Simulation summary

When B1 CdS is calculated with DFT (LDA) (remark: doubtful: it includes the strain energy of another functional's geometry), the energy relative to zinc blende is 67.16 meV/atom.
We ran PBE+D4 on GaP (space group R-3m) and found that its energy relative to zinc blende is 136.9 meV/atom.